First-principles data

Sc3Sn (No. 194)
functional: DFT-r2SCAN
average Sc Bader charge: 0.82 e
average Sn Bader charge: -2.47 e

Rb3Pm3PaS8 (No. 166)
functional: r²SCAN+rVV10
average Rb Bader charge: 0.81 e
average Pm Bader charge: 1.96 e
average Pa Bader charge: 2.23 e
average S Bader charge: -1.32 e

K5RhO4 (No. 59)
functional: DFT-r2SCAN
average K Bader charge: 0.80 e
average Rh Bader charge: 0.98 e
average O Bader charge: -1.24 e

CuAu4Si (No. 2)
functional: DFT-r2SCAN
average Cu Bader charge: 0.37 e
average Au Bader charge: -0.32 e
average Si Bader charge: 0.92 e

C18H20N2NiO4 (No. 2)
functional: r²SCAN+rVV10
average N Bader charge: -0.69 e
average H Bader charge: 0.10 e
average Ni Bader charge: 1.06 e
average C Bader charge: 0.12 e
average O Bader charge: -0.98 e

Na3CoMn3S8 (No. 166)
functional: DFT-r2SCAN
average Na Bader charge: 0.85 e
average Co Bader charge: 0.86 e
average Mn Bader charge: 1.36 e
average S Bader charge: -0.94 e

Ba12In3O4 (No. 204)
functional: r²SCAN+rVV10
average Ba Bader charge: 1.04 e
average In Bader charge: -2.17 e
average O Bader charge: -1.50 e

Ta3Nb5 (P4/mmm)
functional: DFT-r2SCAN
average Ta Bader charge: -0.11 e
average Nb Bader charge: 0.07 e

Co5Rh2 (C2/c)
functional: DFT-r2SCAN
average Co Bader charge: 0.18 e
average Rh Bader charge: -0.44 e

MnRhPdZn (No. 216)
functional: DFT-r2SCAN
average Mn Bader charge: 0.88 e
average Rh Bader charge: -0.68 e
average Pd Bader charge: -0.61 e
average Zn Bader charge: 0.41 e

RbAuH3 (No. 139)
functional: DFT-r2SCAN
average Rb Bader charge: 0.84 e
average Au Bader charge: -0.11 e
average H Bader charge: -0.24 e

Sc2AgGe2 (No. 127)
functional: DFT-r2SCAN
average Sc Bader charge: 1.53 e
average Ag Bader charge: -0.68 e
average Ge Bader charge: -1.19 e

Cs3Rb3NiF8 (No. 166)
functional: r²SCAN+U
average Cs Bader charge: 0.90 e
average Rb Bader charge: 0.89 e
average Ni Bader charge: 1.48 e
average F Bader charge: -0.86 e

La2Sn3 (No. 127)
functional: DFT-r2SCAN
average La Bader charge: 1.38 e
average Sn Bader charge: -0.92 e

Sc3IrZn8 (No. 160)
functional: DFT-r2SCAN
average Sc Bader charge: 1.50 e
average Ir Bader charge: -1.31 e
average Zn Bader charge: -0.40 e

K2CaHgSb2 (No. 72)
functional: r²SCAN+rVV10
average K Bader charge: 0.76 e
average Ca Bader charge: 1.34 e
average Hg Bader charge: -0.24 e
average Sb Bader charge: -1.31 e

Pd4Au3Sn2 (No. 12)
functional: DFT-r2SCAN
average Pd Bader charge: -0.20 e
average Au Bader charge: -0.30 e
average Sn Bader charge: 0.86 e

Na2NiRh2S6 (No. 12)
functional: DFT-r2SCAN
average Na Bader charge: 0.86 e
average Ni Bader charge: 0.78 e
average Rh Bader charge: 0.63 e
average S Bader charge: -0.63 e

HfNbRh6 (No. 123)
functional: DFT-r2SCAN
average Hf Bader charge: 1.78 e
average Nb Bader charge: 1.50 e
average Rh Bader charge: -0.55 e

Li3Ba6I14 (P3)
functional: r²SCAN+rVV10
average Li Bader charge: 0.89 e
average Ba Bader charge: 1.45 e
average I Bader charge: -0.82 e

Tl2AgPdF6 (No. 87)
functional: DFT-r2SCAN
average Tl Bader charge: 0.90 e
average Ag Bader charge: 1.00 e
average Pd Bader charge: 1.45 e
average F Bader charge: -0.71 e

PrMn7O12 (R-3)
functional: r²SCAN+U
average Pr Bader charge: 2.24 e
average Mn Bader charge: 1.81 e
average O Bader charge: -1.24 e

LiLaCe2N4 (No. 63)
functional: DFT-r2SCAN
average Li Bader charge: 0.84 e
average La Bader charge: 1.88 e
average Ce Bader charge: 1.98 e
average N Bader charge: -1.67 e

Y2MnCo3Ge4 (No. 115)
functional: DFT-r2SCAN
average Y Bader charge: 1.73 e
average Mn Bader charge: 0.46 e
average Co Bader charge: -0.46 e
average Ge Bader charge: -0.63 e